Simulation summary

AgZr3 [I4/mmm], on the lattice of MgZr3
functional: r2SCAN meta-GGA
resistivity times mean free path, ρλ (in the basal plane): 12.20 10⁻¹⁶ Ω m²
resistivity times mean free path, ρλ (along c): 14.85 10⁻¹⁶ Ω m²